Compound, Symmetry, Case, Method, Remark, Result
K3InBr3Cl, Pm-3m, -, "HSE06's gap, shifted by Allen-Heine-Cardona theory (PBEsol) and a learned potential's expansion (of a structure that only it relaxed)", -, calculated forbidden energy gap at a temperature of 300 K 2.12 eV
tetragonal CsAuI3 perovskite, I4/mmm, "gap: HSE06, wavelength: 589, thickness: 500", "r2SCAN+rVV10 with independent particles and HSE06's gap, where absorption reaches 1 per μm", "by direct transitions alone, 0.03 eV above the indirect gap", photon energy at which the absorption coefficient reaches 1 μm⁻¹ 0.80 eV
tetragonal KLiMgTe2, No. 119, -, r²SCAN, -, electronic dielectric permittivity εel (r2SCAN meta-GGA) 4.48
orthorhombic Cs2MnCrS4, No. 44, -, r²SCAN, -, E_form -1.21 eV per atom
CsCd4As3, R-3m, -, r2SCAN+rVV10, -, shear elastic modulus 21.3 GPa; Young's modulus of elasticity 54.5 GPa
cubic NaAg2CuF6, No. 225, -, r²SCAN, -, largest site-resolved magnetic moment 1.23 μ_B; magnetic polarization J 0.00 T; energy of the lowest non-ferromagnetic order relative to the ferromagnetic state -2 meV per magnetic atom
orthorhombic Rb2Ag2SiTe4, No. 68, -, r2SCAN+rVV10, -, E_form -0.57 eV per atom
tetragonal BaSr3Nb2Mo2O12, No. 81, -, r2SCAN+U, -, average volume per atom 13.3 Å^3/atom
triclinic BiCoO(AsO4), No. 2, -, r2SCAN+U, -, current spin polarization along the optimal direction 0.0 %; largest altermagnetic splitting between spin-up and spin-down bands 0.00 eV; mean altermagnetic band splitting 0.000 eV
cubic LiBaSb, No. 216, -, r²SCAN, -, crystal density 3.81 g/cm^3; decomposition energy ΔEd (compound minus competing phases) 205 meV atom⁻¹; cohesive energy 3.00 eV per atom
rhombohedral LuMg2TaO6, No. 146, -, HSE, -, E_form -3.10 eV per atom
cubic Pb2NiMoO6, No. 225, -, r2SCAN+rVV10, -, E_form -1.65 eV per atom
tetragonal IrAu3Zn4, No. 139, -, r²SCAN, -, shear elastic modulus 44 GPa; Young's modulus of elasticity 120 GPa
rhombohedral Cs2HgZnF6, No. 166, -, r²SCAN, -, E_form -2.49 eV per atom
TlBi2O4I, P4/mmm, -, HSE, -, calculated direct gap Eg^dir 2.72 eV
rhombohedral PaAg2, No. 166, -, r2SCAN+rVV10, -, E_form 0.14 eV per atom